Calculations on Ta on W's site next to a vacancy of W in 2H-WS2 (P63/mmc) (2H polytype, at the measured lattice, charge -1, atom: W with 6 S at 2.40 to 2.41 Å, 3.2 Å from the defect) with DFT-r2SCAN yield a W Bader charge q (ground state) of 1.33 e and a defect-induced change in the Bader charge on tungsten of -0.03 e.

Calculations on a surface W atom (bonded to 10 W, and to 2 C and Ru of the adsorbate; level with the adsorbate-free surface's top heavy atom; one of 2 alike) beside intact adsorbed (benzene)(1,3-cyclohexadiene)ruthenium on bare W(110) surface (coverage 0.88 × 10¹⁴ cm⁻²) with r2SCAN on r2SCAN+rVV10 geometries (remark: partly dissociated, with a bond stretched by over 18%) yield a ground-state QTAIM charge of W of 0.34 e, an atoms-in-molecules (AIM) charge on W with the core vacancy present and its charge counted of -0.27 e and a spread of initial-state W 4f7/2 binding-energy shifts over like sites (maximum minus minimum) of 0.14 eV.

Calculations on an extra W atom in OSG (SiCOH) in which one quarter of the bridges are CH₂ (charge state q = 0, arithmetic mean over cells) with DFT-r2SCAN (remark: the glass is a bond-switching model) yield a Bader net charge q_B of W at the initial site of the migration path of 1.69 e, a total magnetic moment in the initial state of migration of 1.3 μ_B, a nearest-neighbor distance of W in the initial state of migration of 1.68 Å and a strain energy of the glass in the initial state of migration of 10.45 eV.

Calculations on a W_Si center in iridium monosilicide (Pnma) with DFT-r2SCAN yield a W Bader charge of 1.36 e, a W site moment, m(W) of 0 μ_B, a defect relaxation volume of 7.0 Å3, a minimum W-Ir distance of 2.44 Å and a minimum W-Si distance of 2.83 Å.

Calculations on an added W atom in TiAlN2 (I41/amd) (an ordered alloy, having taken the site of one Al, which it pushed off) with DFT-r2SCAN yield a W Bader charge of 1.51 e, a W site moment, m(W) of 0.01 μ_B, a defect relaxation volume of 24.0 Å3 and a minimum W-N distance of 2.11 Å.